[r²SCAN] trigonal Al2CuNi [P3m1]: resistivity–mean free path product in the basal plane = 10.61 10⁻¹⁶ Ω m², (ρλ)_c = 9.017 10⁻¹⁶ Ω m²
[PET-OMAD-S (machine-learned potential)] tetragonal RuCr4 [I4/m], +2% biaxial strain in the (001) plane (remark: without LO-TO splitting): highest phonon wavenumber at q = 0 (without LO–TO splitting) = 285 1/cm